First-principles data

Within RPBE, the hcp Ru(0001)/fcc Ir(111) interface (the lowest in energy of 3 small samples, listed from the bottom up, strained by up to 0.3%, close-packed rows parallel, with about 50% of the atoms exchanged at random between the two interfacial planes) (remark: the same calculation in r2SCAN missed its lab check; the mixing is imposed, and needn't be stable) is found to have a work of adhesion per unit area for Ir atop Ru, including the energy of reversing the intermixing of 4.77 J/m2.
Within RPBE, the junction of two (0001)-oriented hexagonal close-packed ruthenium crystals separated by 4 atomic planes of (001)-oriented TiN in the sodium chloride structure (stacking sequence from the bottom, 16:11:16 surface-cell match, coherency strain at most 2.1%, relative azimuthal rotation of close-packed rows between neighbours 4° then 4°) (remark: the same calculation in r2SCAN missed its lab check; an idealized interface) is found to have an adhesion energy between the TiN and the upper Ru of 1.39 J/m2.
the Ti(hcp)/Ru(hcp) interface in the (0001)/(0001) orientation (stack order bottom → top, 13:16 coincidence-lattice match, strained by at most 1.1%, twist angle 14° between consecutive crystals' close-packed rows) was studied in RPBE (remark: the same calculation in r2SCAN missed its lab check; an idealized interface), where its W_ad (Ru on Ti) equals 4.35 J/m2.
Within RPBE, the fcc Cu(111) / W-terminated W5Si3-type W5Si3(110) junction (listed from the bottom up, matched at 12:2 surface cells, strained by up to 1.8%, close-packed rows parallel) (remark: the same calculation in r2SCAN missed its lab check; an idealized interface; a lower structure may exist) is found to have a W_ad of the Cu/W5Si3 interface with Cu below of 2.86 J/m2.
the C40 NbSi2(0001) / 7 atomic planes of Ta-terminated rock-salt TaN(111) / C40 NbSi2(0001) junction (stacking sequence from the bottom, 3:7:3 surface-cell match, coherency strain at most 0.6%, relative azimuthal rotation of close-packed rows between neighbours 17° then 17°) was studied in GGA-PBEsol (remark: the same calculation in r2SCAN missed its lab check; an idealized interface), where its adhesion work between TaN and the top NbSi2 equals 4.84 J/m2.
the hcp Re(0001)/fcc Ir(111) interface (bottom-up layer order, up to 0.7% applied strain, close-packed rows parallel) was studied in r2SCAN meta-GGA (remark: this method missed its lab check; an idealized interface), where its W_ad (Ir on Re) equals 6.11 J/m2.
Within RPBE, the fcc Rh(111) / 2 atomic planes of hcp Ti(0001) / fcc Rh(111) junction (listed from the bottom up, matched at 16:13:16 surface cells, strained by up to 1%, each crystal's close-packed rows turned from the last one's by 14° then 14°, the two leads twinned) (remark: the same calculation in r2SCAN missed its lab check; an idealized interface; a lower structure may exist) is found to have a work of adhesion between the Ti and the upper Rh of 4.59 J/m2.
the fcc Cu(111) / 3 atomic planes of N-terminated rock-salt TiN(111) / hcp Ru(0001) junction (listed from the bottom up, matched at 13:9:12 surface cells, strained by up to 2.5%, each crystal's close-packed rows turned from the last one's by 14° then 30°) was studied in GGA-PBEsol (remark: the same calculation in r2SCAN missed its lab check; an idealized interface), where its work of adhesion of the interface between the lower Cu and the TiN layer equals 2.40 J/m2 and its adhesion energy between the TiN and the upper Ru equals 5.37 J/m2.
Within RPBE, the fcc Cu(111)/Rh(111) bimetal junction with fcc Rh (stack order bottom → top, 16:13 coincidence-lattice match, strained by at most 2.2%, twist angle 14° between consecutive crystals' close-packed rows) (remark: the same calculation in r2SCAN missed its lab check; an idealized interface) is found to have a W_ad (Rh on Cu) of 2.56 J/m2.
the C54 TiSi2(001) / Si-terminated fluorite NiSi2(111) junction (named from the bottom of the stack upward, surface meshes matched 7:12, strained up to 2.5% to fit, 18° angle between close-packed rows of adjacent crystals, a and c taken as the shortest and longest axes) was studied in GGA-PBEsol (remark: the same calculation in r2SCAN missed its lab check; an idealized interface), where its adhesion work W_a of NiSi2 on underlying TiSi2 equals 2.17 J/m2.
the fcc Ir(111) / 1 atomic plane of bcc Mo(110) / fcc Ir(111) junction (stacking sequence from the bottom, 15:14:15 surface-cell match, coherency strain at most 1.4%, relative azimuthal rotation of close-packed rows between neighbours 11° then 11°, twin relationship between the leads) was studied in r2SCAN meta-GGA (remark: this method missed its lab check; an idealized interface; a layer is distorted or partly rebuilt), where its work of adhesion between the Mo and the upper Ir equals 6.51 J/m2.
Within GGA-PBEsol, the fcc Cu(111) / Si-terminated fluorite CoSi2(111) junction (stack order bottom → top, 7:3 coincidence-lattice match, strained by at most 1.4%, twist angle 11° between consecutive crystals' close-packed rows) (remark: the same calculation in r2SCAN missed its lab check; an idealized interface) is found to have a W_ad of the Cu/CoSi2 interface with Cu below of 2.79 J/m2.